First-principles data

crystal, case, functional, remark, Voronoi atomic spin population ρ [electrons]
silicon, "Au interstitial defect, charge 0, spin 1/2, about Td symmetry, nucleus: Si with 4 Si at 2.35 to 2.36 Å, 9.74 Å from the atom with the most spin, mean of 12 alike", r²SCAN on HSE06 geometries, this charge is never the stable one; probably depends on the cell's size, 0.005